Cu2VTeS3 (Cm), (001)-plane biaxial strain: +1.5%
functional: HISS+SOC
calculated energy band gap: 0.00 eV

wurtzite boron nitride, [11-20] axis strained by -4.5%, remaining dimensions unchanged
functional: DD-r2SCANH
calculated energy band gap: 6.92 eV
experiment: unstrained BN (phase not stated): band gap 6.4 eV (300 K, indirect)